Calculated properties

When Ga2Al2SbAs3 (P-4m2) is calculated with rev-vdW-DF2, the formation energy from the elements is -0.30 eV per atom. We ran r²SCAN on rock-salt VN (Fm-3m) and found that its formation energy from the elements is -1.18 eV per atom. Experiment gives it a formation enthalpy of -218 kJ/mol, or -1.13 eV/atom (face centred cubic). We ran PBE on VTi3Si4 (Pmmm) (remark: doubtful: it includes the strain energy of another functional's geometry) and found that its formation energy from the elements is -0.47 eV per atom. When NiAgCu2 (P2) is calculated with r²SCAN (remark: doubtful: it includes the strain energy of another functional's geometry), the formation energy from the elements is 0.17 eV per atom. When Ag3NbS2Te2 (Cmm2) is calculated with PBE, the formation energy from the elements is -0.24 eV per atom. We ran PET-MAD-S 1.6 (machine-learned potential) on Al3PAsSb (P3m1) and found that its formation energy from the elements is -0.48 eV per atom. We ran PBEsol on Zr2Rh4AlPb (R-3m) and found that its formation energy from the elements is -0.74 eV per atom. We ran r²SCAN on Ni2Si (Fm-3m) and found that its formation energy from the elements is -0.38 eV per atom. In the lab, Ni2Si (Pnma) shows a formation enthalpy of -144 kJ/mol (298 K). We ran PBE on Ca6Ni2Sn7 (C2/m) and found that its formation energy from the elements is -0.58 eV per atom. When CdAc4HgGe2 (R-3m) is calculated with PET-OMat-S (machine-learned potential), the formation energy from the elements is -0.47 eV per atom. When fluorite-type tin(IV) oxide is calculated with revPBE (remark: doubtful: it includes the strain energy of another functional's geometry), the formation energy from the elements is -1.14 eV per atom. Experimentally, SnO2 (tetragonal, P42/mnm) has a formation enthalpy of -580.7 kJ/mol (298 K). We ran vdW-DF-cx on PdCo (R-3m) (remark: not the ground state) and found that its formation energy from the elements is 0.18 eV per atom. When Ba2FeNbO6 (P4/mmm) is calculated with PBEsol (remark: not the ground state), the formation energy from the elements is -2.64 eV per atom. We ran SevenNet-l3i5 (machine-learned potential) on ScIn2AlO6 (R3) and found that its formation energy from the elements is -2.37 eV per atom. We ran LDA on TiAlO3 (R3c) and found that its formation energy from the elements is -3.21 eV per atom. When Ca2MoCrO6 (P4/mmm) is calculated with PBE+U, the formation energy from the elements is -2.66 eV per atom. When ZnSiSe3 (Cm) is calculated with LDA (remark: doubtful: it includes the strain energy of another functional's geometry), the formation energy from the elements is -0.33 eV per atom. We ran revPBE+D3(BJ) on As2Se3 (arsenic(III) selenide) (P21/c) (remark: doubtful: it includes the strain energy of another functional's geometry) and found that its formation energy from the elements is -0.07 eV per atom. Measurements on it find a formation enthalpy of -102.5 kJ/mol, or -0.2125 eV/atom (monoclinic, 298.15 K). We ran LDA on GaIn2P2As (P3m1) and found that its formation energy from the elements is -0.25 eV per atom. We ran PBE on Pb2HfTiO6 (P4/mmm) and found that its formation energy from the elements is -2.40 eV per atom. We ran PET-OMat-S (machine-learned potential) on NiFe (P4mm) (started as Cmm2) and found that its formation energy from the elements is -0.03 eV per atom. We ran r²SCAN on SnZnPF (P4/mmm) and found that its formation energy from the elements is -0.70 eV per atom. When Sr2PbTiO6 (P4/mmm) is calculated with MACE-MPA-0 (machine-learned potential), the formation energy from the elements is -2.49 eV per atom. When Ru2Co3Ni5 (P-6m2) is calculated with PBE, the formation energy from the elements is 0.10 eV per atom. When Pd5Ge2Si3 (C2/m) is calculated with PBEsol, the formation energy from the elements is -0.42 eV per atom. When NaBiTi2O6 (I-42m) is calculated with PBEsol, the formation energy from the elements is -2.50 eV per atom. We ran SCAN on Ti2HfCN2 (I4/mmm) (remark: doubtful: it includes the strain energy of another functional's geometry) and found that its formation energy from the elements is -1.65 eV per atom. We ran LDA on AlB2N3 (P-6m2) (remark: doubtful: it includes the strain energy of another functional's geometry) and found that its formation energy from the elements is -0.97 eV per atom. We ran PBE on ScInS3 (Cm) and found that its formation energy from the elements is -1.15 eV per atom. We ran WC on TaNb3P4 (P1) (50% unlike-species pairs, P1 ordering) (remark: doubtful: it includes the strain energy of another functional's geometry) and found that its formation energy from the elements is -1.07 eV per atom. When Ta2VN3 (P-6) is calculated with r²SCAN+rVV10, the formation energy from the elements is -1.34 eV per atom. We ran RPBE on perovskite rubidium cobalt trifluoride (remark: doubtful: it includes the strain energy of another functional's geometry) and found that its formation energy from the elements is -2.02 eV per atom.